Calculated properties

Ti5Ag4 [P4/nmm], (110) surface by learned potential, on a structure that it relaxed and DFT didn't => MLIP adsorption energy of Cl (MLIP-relaxed structure, no DFT relaxation) -2.69 eV
HfCo$_{2}$Ge [P6$_{3}$/mmc, No. 194] by r2SCAN => lowest antisite pair formation energy 1.26 eV
Sc2TaC2 [P-3m1] by r2SCAN => volume 14 Å³ per atom
diiron arsenide (Fe$_{2}$As) [R$\bar{3}$m, No. 166] by r2SCAN => shear modulus 50 GPa, Young modulus 130 GPa
Re$_{2}$NbN$_{2}$ [P6$_{3}$/mmc, No. 194] by r2SCAN => volume 11 Å³ per atom
Ru3GeSi2 [Pmma] by r2SCAN => shear modulus 104 GPa, Young modulus 274 GPa
BSF [P3c1, No. 158] by optB86b-vdW => volume 14 Å³ per atom
HfLi$_{2}$Te$_{3}$ [C2/m, No. 12] by r2SCAN+rVV10 => volume 26 Å³ per atom
V2TeO7 [Pca21] by derived from HSE06, and from the study of self-trapping (r2SCAN+rVV10, with the carrier's self-interaction removed), with any spin-orbit correction => theoretical E$_{g}$ (incl. any SOC shift) − STH level depth 1.59 eV
MoSc$_{2}$Si$_{2}$ [P4/mbm, No. 127] by r2SCAN => mass density 4.68 g/cm³, energy relative to competing phases 71 meV atom⁻¹, atomisation energy per atom 5.29 eV per atom, density of states at the Fermi level 0.51 per eV per atom
YPuN2 [R-3m] by r2SCAN (remark: the magnetic order is undecided) => maximum local magnetic moment 4.22 Bohr magnetons, net magnetization 0.03 T, magnitude of the spin polarisation P at the Fermi energy 38 %
TiAu$_{2}$K$_{2}$Te$_{4}$ [P4$_{2}$/mcm, No. 132] by r2SCAN+rVV10 => enthalpy of formation -0.8 eV per atom
Bi$_{2}$Si$_{3}$O$_{9}$ (0001) [P6$_{3}$/m, No. 176] by r2SCAN => E$_{surf}$ 0.5 J m⁻²
Pb5ZrTi4O15 [Cmm2], (150) surface by r2SCAN => E$_{surf}$ 0.8 J m⁻²
HgZn17PdTe18 [Pmn21] by r2SCAN => enthalpy of formation -0.5 eV per atom
GaMg$_{2}$NaTe$_{4}$ [C2/m, No. 12] by r2SCAN+rVV10 => shear modulus 10 GPa, Young modulus 27 GPa
SiAs2Te4 [P42/m] by DD-RSH-CAM with spin-orbit coupling => theoretical DD-RSH-CAM minimum direct gap minus fundamental gap 0.10 eV
C11b NbSi2 [I4/mmm], (105) surface by r2SCAN => work function φ 4.3 eV; vs lab value: NbSi2 (P6222): work function 4.2 eV
Ca3MgS4 [Pm-3m] by r2SCAN+rVV10 => magnetization M 0.0 μB per atom
AlGa$_{7}$Ca$_{4}$O$_{16}$ [Pm, No. 6] by r2SCAN => volume 11 Å³ per atom
Th$_{2}$LaBa$_{2}$Sb$_{3}$S$_{2}$ [I4/mmm, No. 139] by r2SCAN+rVV10 => theoretical VBM–CBM gap 0.0 eV
TcSrK$_{3}$Sb$_{3}$F$_{24}$ [P1, No. 1] by a learned potential, on a structure that the potential relaxed and DFT didn't => volume of the MLFF-optimized structure without DFT optimization 15.12 Å³ per atom, E$_{f}$ (MLIP energy and geometry, not DFT-relaxed) -2.786 eV per atom, machine-learned force field energy above the hull of competing phases (MLFF-optimised geometry, not optimised by DFT) 21 meV atom⁻¹
Sn$_{6}$Zn$_{5}$CrMg$_{4}$As$_{16}$ [P$\bar{4}$, No. 81] by r2SCAN+rVV10 => maximum local magnetic moment 2.48 Bohr magnetons, net magnetization 0.00 T, magnitude of the spin polarisation P at the Fermi energy 0.00 %, energetic preference for ferromagnetism over the lowest-lying alternative ordering -7 meV per magnetic atom
V$_{4}$N$_{5}$ [I4/m, No. 87] by r2SCAN => volume 9 Å³ per atom
MoBi$_{23}$As$_{8}$Te$_{24}$ (110) [P1, No. 1] by r2SCAN+rVV10 (remark: may be polar) => E$_{surf}$ 0.4 J m⁻²
Sn$_{4}$Rh [I4$_{1}$/acd, No. 142] by r2SCAN => mass density 8.26 g/cm³, energy relative to competing phases 39 meV atom⁻¹, atomisation energy per atom 3.90 eV per atom, density of states at the Fermi level 0.35 per eV per atom
Ca10Ac5P4NI20 [P1] by r2SCAN => bulk modulus B$_{0}$ 11 GPa
W$_{3}$Ta$_{2}$Zr$_{2}$O$_{2}$ [I4/mmm, No. 139] by r2SCAN+rVV10 => shear modulus 97 GPa, Young modulus 258 GPa
ZnSrSb$_{2}$ [Pnma, No. 62] by r2SCAN+rVV10 => enthalpy of formation -0.7 eV per atom
ZnIn2(P2S6)2 [P2/c] by r2SCAN+rVV10 => magnetization M 0.0 μB per atom
Sb$_{7}$Te [P3m1, No. 156] by r2SCAN+rVV10 => enthalpy of formation 0.1 eV per atom
SnTe5 [P2/m], (11-1) surface by r2SCAN+rVV10 => work function φ 4.9 eV